HfCl3 (P63/mcm) by rev-vdW-DF2 (remark: not checked against measurements; has imaginary modes; open d shells are described poorly without a U) → formation energy from the elements -1.84 eV per atom; vs measured: HfCl3 (phase not stated): formation enthalpy = -778 kJ/mol, or -2.02 eV/atom
Pd2Si (P-62m) by r2SCAN+rVV10 on rescaled r2SCAN geometries → formation energy from the elements -0.70 eV per atom; vs measured: formation enthalpy = -240.2 kJ/mol, or -0.8297 eV/atom